Compound; Space group; Case; Functional; Remark; Result
Ba5V5O14; P-3m1; -; BLYP; doubtful: it includes the strain energy of another functional's geometry; ΔHf -2.9 eV/atom
Ni2PdPt; R-3m, #166; -; PBEsol; -; bulk modulus B0 233 GPa
CoFe4Si; -; (101)-oriented film, slab thickness of about 11 Å, indexed in the ordered cell, Fe atoms nearest the surface replaced with Os; r2SCAN; doubtful; work function 4.9 eV
InHg2Se (110) surface; C2/m, #12; 7.8-Å-thick slab; r2SCAN; -; IP 4.8 eV
Sc3Pt2Al; Immm; (100) surface, 5.3 Å film; HSE06; doubtful: it includes the strain energy of another functional's geometry; γ_surf 1.5 J m⁻²
ordered ZnSn0.5Ge0.5P2; I-4, #82; -; r2SCAN; -; "calculated width of the largest electronic gap close to EF 1.399 eV; calculated energy of the lowest unoccupied state relative to the highest occupied state 1.399 eV"
Al2CuO4; I4_1/amd, #141; -; OFR2; -; "electronic DOS in a window of about ±0.4 eV centered on the Fermi energy 0.450 states/eV per atom; spin polarization ratio near the Fermi energy -83.55 %; maximum spin magnetic moment on a single atom 0.644 Bohr magnetons"
FeCo2Pt; I-4m2; (100) surface, 7.2 Å film; r2SCAN; -; work function 4.6 eV
Bi2GaZr3Ta3; P-62m, #189; -; r2SCAN; doubtful: the cell's symmetry or starting geometry may have kept it from a lower structure; electronic DOS in a window of about ±0.4 eV centered on the Fermi energy 0.883 states/eV per atom
Al5RuNbTi; P4/mmm, #123; -; r2SCAN; -; "cell parameter a 3.809 Å; cell length c 8.438 Å; crystallographic density Dx 5.109 g/cm^3; avg. NN distance rNN 2.694 Å; average distance from Nb to its 12 nearest neighbors 2.828 Å"
PtSrPoO6 (11-20) surface; P312, #149; 8.1-Å-thick slab; PBEsol; doubtful: the cell isn't fully relaxed; IP 5.8 eV
PdMoHf2; P4/mmm, #123; -; LDA; -; electronic DOS in a window of about ±0.4 eV centered on the Fermi energy 0.691 states/eV per atom
V2Te; P4/nmm, #129; I at the Te position (I_Te), substitution level 1/8; r2SCAN; doubtful: it includes the strain energy of another functional's geometry; substitution energy E_sub 0.8 eV
Au2Nb; P6/mmm, #191; Ge at the Au position (Ge_Au), substitution level 1/18; TPSS; -; electronic DOS in a window of about ±0.4 eV centered on the Fermi energy 0.584 states/eV per atom
RuTa2 (110) surface; P4/mmm, #123; 9.0-Å-thick slab; BEEF-vdW; -; γ_surf 2.6 J m⁻²
CoNa4O4; P-1, #2; neutral Na vacancy (V_Na) (site 3 of 4), 36-atom supercell, referenced to the pure elements; r2SCAN; not the ground state; defect formation enthalpy ΔHf 3.3 eV